Computed values

1. Rb2FeRuO6 (#160): MACE-MPA-0 (machine-learned potential) (remark: doubtful: the cell and its end members may not have kept one structure) mixing enthalpy with respect to R-3m RbRuO3 and R-3m RbFeO3 -96.58 meV/atom